Computed values

According to DFT (r2SCAN), TiSi3C4 (Cm) has a V/N of 11.0 Å^3/atom.

At the vdW-DF level, RbTlPdF3Br (Pm) shows a V/N of 24.8 Å^3/atom.

According to OFR2, Rh2CuAl (Fm-3m) has a V/N of 12.9 Å^3/atom.

According to DFT (r2SCAN), RuCu3 (P-6m2) has a V/N of 12.2 Å^3/atom.

At the r²SCAN+SOC level, InGa2AlSb4 (I-42m) shows a V/N of 30.5 Å^3/atom.

At the DFT (LDA) level, GaAl5NAs5 (P3m1) shows a V/N of 20.4 Å^3/atom.

According to OFR2, Ba2SrNa (P4mm) has a V/N of 54.5 Å^3/atom.

According to DFT-PBEsol, Cs2YbCl4 (I4/mmm) has a V/N of 34.4 Å^3/atom.